DFT results

formula; case; theory; remark; result
dissociation of adsorbed CH3CH(CH3)OH into CH3CH(CH3)O* and H* on Ir(111) bearing 1.9 hexafluoroacetylacetonate per nm²; 1.61 nm² cell, hfac: hexafluoroacetylacetonate; RPBE//rev-vdW-DF2; the reactant is unbound in this method, so this means little; energy barrier for the surface reaction from the adsorbed initial state 0.58 eV
decomposition of adsorbed CCHCHCHCC to adsorbed CCHCHCHC and adsorbed atomic carbon on the Rh(100) surface; -; rev-vdW-DF2; this method missed its lab check; energy barrier for the surface reaction from the adsorbed initial state 1.10 eV
reaction H2* → 2 H* on Ru(10-15) precovered with 1.2 cymene per nm²; 1.69 nm² cell, cymene: p-cymene; r2SCAN+rVV10//rev-vdW-DF2; "the same calculation in rev-vdW-DF2 missed its lab check on clean surfaces' barriers; an adsorbed state may be short-lived; it may split as it lands; the top lies below the separated reactants or products"; energy barrier for the surface reaction from the adsorbed initial state -0.01 eV
the reaction Al(dmap)I2* → Al(dmap)I* + I* on Al/Ni-terminated NiAl(110); dmap: 1-dimethylamino-2-propoxide; optB88-vdW//rev-vdW-DF2; "the same calculation in rev-vdW-DF2 missed its lab check; a bond is so stretched that an adsorbate may be little more than its pieces; the barrier may be too low, as DFT didn't follow the whole path"; energy barrier for the surface reaction from the adsorbed initial state 0.01 eV
reaction H2* → 2 H* on Si-terminated PtSi(011) (axes b < a < c) precovered with 6.3 Cl per nm²; 1.58 nm² cell; r2SCAN+rVV10//rev-vdW-DF2; "the same calculation in rev-vdW-DF2 missed its lab check on clean surfaces' barriers; the surface itself rearranges"; "energy barrier for the surface reaction from the adsorbed initial state 0.57 eV; reverse activation energy relative to the separately adsorbed products 0.73 eV; transition-state energy relative to the gas-phase reactant 0.54 eV; transition-state destabilization relative to the clean surface, both energies referenced to the gas (positive = less stable) 0.28 eV"
MoH2* → MoH* + H* on the Mo/Si-terminated (110) surface of tetragonal MoSi2; -; r2SCAN+rVV10//rev-vdW-DF2; the same calculation in rev-vdW-DF2 missed its lab check; energy barrier for the surface reaction from the adsorbed initial state 1.11 eV
dissociation of adsorbed Al(N(CH3)2)(Me-amd) into Al(N(CH3)2)* and Me-amd* on Al/Ru-terminated RuAl(110); Me-amd: N,N'-dimethylacetamidinate; optB88-vdW//rev-vdW-DF2; the same calculation in rev-vdW-DF2 missed its lab check; energy barrier for the surface reaction from the adsorbed initial state 0.66 eV
reaction cyclo[C(CH2CH3)CH2CH2CHCH]* → EtCpH* + H* on Al-terminated Ni2Al3(10-11); EtCpH: 1-ethylcyclopentadiene; RPBE//rev-vdW-DF2; -; energy barrier for the surface reaction from the adsorbed initial state 1.15 eV
the reaction CH3O* → CH3* + O* on Co/Si-terminated CoSi2(110); -; r2SCAN+rVV10//rev-vdW-DF2; the same calculation in rev-vdW-DF2 missed its lab check; energy barrier for the surface reaction from the adsorbed initial state 1.23 eV
CH3Br* → CH3* + Br* on W(110); -; r2SCAN+rVV10//rev-vdW-DF2; the same calculation in rev-vdW-DF2 missed its lab check; "energy barrier for the surface reaction from the adsorbed initial state 0.29 eV; transition-state energy relative to the gas-phase reactant -0.71 eV"
reaction Ni(CH2CHCH2)(Cp)* → Ni(cyclo[CCHCHCHCH])(CH2CHCH2)* + H* on Si-terminated NiSi2(111) precovered with 5.2 CH3 per nm²; 1.15 nm² cell; rev-vdW-DF2; "this method missed its lab check on clean surfaces' barriers; only an estimate, as no saddle converged"; "energy barrier for the surface reaction from the adsorbed initial state 0.87 eV; transition-state energy relative to the gas-phase reactant 0.15 eV; transition-state destabilization relative to the clean surface, both energies referenced to the gas (positive = less stable) 0.88 eV"
MoOCl3* → MoOCl2* + Cl* on Si-terminated Mo3Si(110) with 17.7 Si/nm² preadsorbed; 1.35 nm² cell; RPBE//rev-vdW-DF2; "the surface itself rearranges; an adsorbed state may be short-lived; the layer rearranges into a higher form than its reference, and a lower one may exist; the search may have missed a lower arrangement of the layer; only an estimate, as no saddle converged"; energy barrier for the surface reaction from the adsorbed initial state 0.18 eV
dissociation of adsorbed Hf(NH2)F4 into adsorbed Hf(NH2)F3 and F on the Hf/N-terminated HfN(100) surface; -; optB88-vdW//rev-vdW-DF2; the same calculation in rev-vdW-DF2 missed its lab check; energy barrier for the surface reaction from the adsorbed initial state 1.33 eV
reaction Al(CH3)2Cl* → Al(CH3)2* + Cl* on Al-terminated θ-CuAl2(001) precovered with 8.2 Cl per nm²; 1.46 nm² cell; optB88-vdW//rev-vdW-DF2; "the same calculation in rev-vdW-DF2 missed its lab check on clean surfaces' barriers; the surface itself rearranges; the layer rearranges into a higher form than its reference, and a lower one may exist; only an estimate, as no saddle converged"; "energy barrier for the surface reaction from the adsorbed initial state 1.47 eV; transition-state energy relative to the gas-phase reactant 0.88 eV"
the reaction ScCp2Cl* → Sc(cyclo[CCHCHCHCH])CpCl* + H* on Al/Sc-terminated Al3Sc(111) precovered with 6.9 CH3 per nm²; 2.03 nm² cell; RPBE//rev-vdW-DF2; "the barrier may be far too high, as the path may not begin at the reactant's lowest pose; the surface itself rearranges; the layer rearranges into a higher form than its reference, and a lower one may exist; the reactant is unbound in this method, so this means little"; energy barrier for the surface reaction from the adsorbed initial state 2.25 eV
surface reaction SiI3N(CH3)2* → N(CH3)2* + SiI3* on the Si termination of HfSi(210) indexed with b < c < a; -; optB88-vdW//rev-vdW-DF2; "the same calculation in rev-vdW-DF2 missed its lab check; an adsorbate has partly split; it probably has a faster way to split; only an estimate, as no saddle converged"; energy barrier for the surface reaction from the adsorbed initial state 0.16 eV
elementary step Si2H6* → 2 SiH3* on a tetragonal WSi2(112) slab with Si termination and 12.9 O/nm² preadsorbed; 1.24 nm² cell; optB88-vdW//rev-vdW-DF2; "the same calculation in rev-vdW-DF2 missed its lab check on clean surfaces' barriers; the surface itself rearranges; may include a further rebuilding of the surface; only an estimate, as no saddle converged"; "energy barrier for the surface reaction from the adsorbed initial state 3.07 eV; reverse activation energy relative to the separately adsorbed products 3.14 eV; transition-state energy relative to the gas-phase reactant 2.33 eV"
reaction MoO2(acac)2* → MoO2(acac)* + acac* on Mo(110) precovered with 9.1 O per nm²; 1.75 nm² cell, acac: acetylacetonate; RPBE//rev-vdW-DF2; "the barrier may be too high, as the path starts above the reactants' lowest state; DFT didn't follow the whole path"; "energy barrier for the surface reaction from the adsorbed initial state 0.76 eV; transition-state energy relative to the gas-phase reactant -0.56 eV; transition-state destabilization relative to the clean surface, both energies referenced to the gas (positive = less stable) 1.96 eV"
Pt(CH2CHCH2)2* → Pt(CH2CHCH2)(CH2CCH2)* + H* on Pt(111); -; r2SCAN+rVV10//rev-vdW-DF2; the same calculation in rev-vdW-DF2 missed its lab check; "energy barrier for the surface reaction from the adsorbed initial state 0.71 eV; transition-state energy relative to the gas-phase reactant -3.13 eV"
reaction Si2Cl6* → 2 SiCl3* on Si-terminated C54-TiSi2(111) precovered with 8.8 Si per nm²; 1.36 nm² cell; optB88-vdW//rev-vdW-DF2; "the same calculation in rev-vdW-DF2 missed its lab check on clean surfaces' barriers; DFT didn't follow the whole path"; "energy barrier for the surface reaction from the adsorbed initial state 1.05 eV; reverse activation energy relative to the separately adsorbed products 2.05 eV; transition-state energy relative to the gas-phase reactant 0.34 eV"
reaction CH4* → CH3* + H* on Si-terminated MnP-type RhSi(011) (axes b < a < c) precovered with 8.8 CH3 per nm²; 1.58 nm² cell; RPBE//rev-vdW-DF2; "the layer rearranges into a lower form than its reference; the layer has a lower arrangement that the search missed; the barrier may be too high, as the path starts above the reactants' lowest state; counts from the reactant's rearranged layer; the top may be too high, as its layer is in a higher form than the reactant's; the search may have missed a lower arrangement of the layer; the barrier may be too low, as DFT didn't follow the whole path"; energy barrier for the surface reaction from the adsorbed initial state 2.70 eV
dissociation of adsorbed AlCl3 into adsorbed AlCl2 and Cl on CH2CHCH2-precovered Al/Rh-terminated RhAl(110) (3.0 CH2CHCH2/nm²); 1.01 nm² cell; optB88-vdW//rev-vdW-DF2; the same calculation in rev-vdW-DF2 missed its lab check on clean surfaces' barriers; "energy barrier for the surface reaction from the adsorbed initial state 0.74 eV; transition-state energy relative to the gas-phase reactant -1.61 eV"
CH2CH* → C2H2* + H* over the clean Al-terminated D023-ZrAl3(110) surface; -; RPBE//rev-vdW-DF2; -; energy barrier for the surface reaction from the adsorbed initial state 1.11 eV